## tetragonal Sn₈Co₄Mg₄CaSr₂Ba (#139)
PBEsol results
N(E) within ~0.4 eV of E_F: 0.608 states/eV per atom

## trigonal titanium zirconium telluride Ti₄ZrTe₁₀ (#164)
rev-vdW-DF2 results
N(E) within ~0.4 eV of E_F: 0.521 states/eV per atom